First-principles data

the reaction Al(CH3)3* → Al(CH3)2* + CH3* on Al-terminated RuAl(100) precovered with 13.0 F per nm², 1.07 nm² cell | rev-vdW-DF2 (remark: this method missed its lab check on clean surfaces' barriers; the surface itself rearranges; the layer rearranges into a higher form than its reference, and a lower one may exist; an earlier saddle may be higher; it binds differently on the clean surface) | transition-state energy relative to that on the clean surface, both referenced to the gas phase -0.40 eV